CH2CCH2* + O* -> CH2CCH* + OH* on Ru (0001); harmonic transition-state theory on RPBE//rev-vdW-DF2; lg(kf/s⁻¹) at 200 °C, site-normalised, unit coverages: -1.2; lg(kf/s⁻¹) at 300 °C, site-normalised, unit coverages: 1.3; lg(kf/s⁻¹) at 400 °C, site-normalised, unit coverages: 3.0; lg(k_rev/s⁻¹) at 300 °C, site-normalised, unit coverages: 2.6
reaction MoH2(EtCp)2* → MoH2(EtCp)* + (EtCp)* on Mo(110); harmonic transition-state theory on RPBE//rev-vdW-DF2 (remark: it probably has a faster way to split); 200 °C forward rate constant, log10(k/s⁻¹): 8.1; 300 °C forward rate constant, log10(k/s⁻¹): 8.9; 400 °C forward rate constant, log10(k/s⁻¹): 9.5; lg(k_rev/s⁻¹) at 300 °C, site-normalised, unit coverages: 2.6; log10 of the probability of reaction per surface impingement from the gas at 300 °C: 0.0
the reaction CHCHCHCHCHC* → CHCHCHC* + C2H2* on Al-terminated γ-TiAl(110); harmonic transition-state theory on optB88-vdW//rev-vdW-DF2 (remark: the same calculation in rev-vdW-DF2 missed its lab check on barriers); 200 °C forward rate constant, log10(k/s⁻¹): 4.4; 300 °C forward rate constant, log10(k/s⁻¹): 6.0; 400 °C forward rate constant, log10(k/s⁻¹): 7.2; lg(k_rev/s⁻¹) at 300 °C, site-normalised, unit coverages: -0.4
dissociation of SiBrCl* into SiCl* and Br* on Si-terminated hexagonal MoSi2(10-11); harmonic transition-state theory on r2SCAN+rVV10//rev-vdW-DF2 (remark: the same calculation in rev-vdW-DF2 missed its lab check on barriers; the surface itself rearranges); 200 °C forward rate constant, log10(k/s⁻¹): 9.3; 300 °C forward rate constant, log10(k/s⁻¹): 9.9; 400 °C forward rate constant, log10(k/s⁻¹): 10.3; lg(k_rev/s⁻¹) at 300 °C, site-normalised, unit coverages: 4.1
SiClI* → SiCl* + I* on the Si-terminated C54-TiSi2(111) surface; harmonic transition-state theory on r2SCAN+rVV10//rev-vdW-DF2 (remark: the same calculation in rev-vdW-DF2 missed its lab check on barriers); 200 °C forward rate constant, log10(k/s⁻¹): 6.8; 300 °C forward rate constant, log10(k/s⁻¹): 7.8; 400 °C forward rate constant, log10(k/s⁻¹): 8.6; lg(k_rev/s⁻¹) at 300 °C, site-normalised, unit coverages: 7.1
CHCC(a) → CHC(a) + C(a) on the iridium (211) surface; harmonic transition-state theory on r2SCAN+rVV10//rev-vdW-DF2 (remark: the same calculation in rev-vdW-DF2 missed its lab check on barriers); 200 °C forward rate constant, log10(k/s⁻¹): 1.8; 300 °C forward rate constant, log10(k/s⁻¹): 3.7; 400 °C forward rate constant, log10(k/s⁻¹): 5.0; lg(k_rev/s⁻¹) at 300 °C, site-normalised, unit coverages: -3.3
reaction Co(EtCp)2* → Co(cyclo[C(CHCH3)CHCHCHCH])(EtCp)* + H* on Al/Co-terminated CoAl(110) precovered with 1.9 CH3CH(CH2)CH3 per nm², in-plane cell area 1.6 nm²; harmonic transition-state theory on r2SCAN+rVV10//rev-vdW-DF2 (remark: the same calculation in rev-vdW-DF2 missed its lab check on clean surfaces' barriers; the energy of spin polarization is rev-vdW-DF2's; the program warned about an electronic state; the slab's lower magnetic state isn't used; may be too fast, as any rise to the separated fragments isn't counted); 200 °C forward rate constant, log10(k/s⁻¹): 6.7; 300 °C forward rate constant, log10(k/s⁻¹): 7.8; 400 °C forward rate constant, log10(k/s⁻¹): 8.7
surface dissociation step SiCl3N(CH3)2* + * → SiCl2N(CH3)2* + Cl* on Co/Si-terminated CoSi2(110); harmonic transition-state theory on r2SCAN+rVV10//rev-vdW-DF2 (remark: the same calculation in rev-vdW-DF2 missed its lab check on barriers); 200 °C forward rate constant, log10(k/s⁻¹): 7.3; 300 °C forward rate constant, log10(k/s⁻¹): 7.9; 400 °C forward rate constant, log10(k/s⁻¹): 8.4; lg(k_rev/s⁻¹) at 300 °C, site-normalised, unit coverages: -0.8; log10 of the probability of reaction per surface impingement from the gas at 300 °C: -2.9
the reaction TiI4* + H* → TiI3* + HI* on Al-terminated Al3Ti(110); harmonic transition-state theory on r2SCAN+rVV10//rev-vdW-DF2 (remark: the same calculation in rev-vdW-DF2 missed its lab check on barriers; may include the slab's own magnetism; probably too high; only an estimate, as no saddle converged); lg(kf/s⁻¹) at 200 °C, site-normalised, unit coverages: -3.6; lg(kf/s⁻¹) at 300 °C, site-normalised, unit coverages: -0.3; lg(kf/s⁻¹) at 400 °C, site-normalised, unit coverages: 2.1
reaction RhCp(CO)2* + O* → Rh(CO)2* + cyclo[CH(O)CHCHCHCH]* on Rh(111) precovered with 5.1 O per nm², in-plane cell area 1.57 nm²; harmonic transition-state theory on optB88-vdW//rev-vdW-DF2 (remark: the same calculation in rev-vdW-DF2 missed its lab check on clean surfaces' barriers; the barrier may be too low, as DFT didn't follow the whole path; DFT didn't follow the whole path; may be too fast, as any rise to the separated fragments isn't counted); lg(kf/s⁻¹) at 200 °C, site-normalised, unit coverages: -10.3; lg(kf/s⁻¹) at 300 °C, site-normalised, unit coverages: -6.1; lg(kf/s⁻¹) at 400 °C, site-normalised, unit coverages: -3.2
reaction Ti(CH3CH(CH3)O)3N* → Ti(CH3CH(CH3)O)2N* + CH3CH(CH3)O* on N/Ti-terminated TiN(100); harmonic transition-state theory on RPBE//rev-vdW-DF2; 200 °C forward rate constant, log10(k/s⁻¹): 2.1; 300 °C forward rate constant, log10(k/s⁻¹): 4.0; 400 °C forward rate constant, log10(k/s⁻¹): 5.3; lg(k_rev/s⁻¹) at 300 °C, site-normalised, unit coverages: 3.9
ligand dissociation step AlH2(Me-amd)(ad) → AlH2(ad) + Me-amd(ad) on the Al/Ni-terminated (110) face of NiAl, Me-amd: N,N'-dimethylacetamidinate; harmonic transition-state theory on r2SCAN+rVV10//rev-vdW-DF2 (remark: the same calculation in rev-vdW-DF2 missed its lab check on barriers); 200 °C forward rate constant, log10(k/s⁻¹): 2.0; 300 °C forward rate constant, log10(k/s⁻¹): 3.4; 400 °C forward rate constant, log10(k/s⁻¹): 4.4; lg(k_rev/s⁻¹) at 300 °C, site-normalised, unit coverages: 11.4; log10 of the probability of reaction per surface impingement from the gas at 300 °C: 0.0
the reaction Mo((CH3)3CN)2(HN(CH3)2)(NH2)* → Mo((CH3)3CN)2(NH2)* + HN(CH3)2* on Mo/N-terminated β-Mo2N(001); harmonic transition-state theory on r2SCAN+rVV10//rev-vdW-DF2 (remark: the same calculation in rev-vdW-DF2 missed its lab check on barriers; the program warned about an electronic state; the barrier may be too low, as DFT didn't follow the whole path); 200 °C forward rate constant, log10(k/s⁻¹): 9.8; 300 °C forward rate constant, log10(k/s⁻¹): 10.2; 400 °C forward rate constant, log10(k/s⁻¹): 10.5; lg(k_rev/s⁻¹) at 300 °C, site-normalised, unit coverages: 4.3
the reaction SiClCH3* → SiCH3* + Cl* on Si-terminated NiSi2(111); harmonic transition-state theory on r2SCAN+rVV10//rev-vdW-DF2 (remark: the same calculation in rev-vdW-DF2 missed its lab check on barriers); 200 °C forward rate constant, log10(k/s⁻¹): 10.4; 300 °C forward rate constant, log10(k/s⁻¹): 10.8; 400 °C forward rate constant, log10(k/s⁻¹): 11.1; lg(k_rev/s⁻¹) at 300 °C, site-normalised, unit coverages: 7.8
surface reaction CH3N(CH)CH3_ads → CH3N(C)CH3_ads + H_ads on single-crystal W(110); harmonic transition-state theory on rev-vdW-DF2 (remark: this method missed its lab check on barriers); 200 °C forward rate constant, log10(k/s⁻¹): 10.2; 300 °C forward rate constant, log10(k/s⁻¹): 10.8; 400 °C forward rate constant, log10(k/s⁻¹): 11.2; lg(k_rev/s⁻¹) at 300 °C, site-normalised, unit coverages: 4.7